Computed values

ordered W₀.₅Mo₀.₅Rh (Pmm2), neutral vacancy on the Rh sublattice (VRh) (site 2 of 2), supercell of 32 atoms | DFT-r2SCAN | avg. 1NN radial relaxation around the defect (+ outward, − inward) -0.024 Å | largest atomic shift in the host crystal 0.049 Å
Cd4Hg3S5Se2 (Cm) | DFT-r2SCAN | length of lattice vector a 7.315 Å | lattice parameter b 4.224 Å | lattice constant c 24.24 Å
(100) Sr₅Ga₂ surface (C2/c), d_slab = 9.0 Å | DFT-HSE06 | calculated electronic band gap 0.0 eV
Ruddlesden-Popper Ba₂ZrO₄, Ga substitutional on Zr (GaZr), 1 out of 5 | DFT-PBEsol (remark: doubtful) | net spin magnetization integrated over the cell 0.394 Bohr magnetons | maximum spin magnetic moment on a single atom 0.037 Bohr magnetons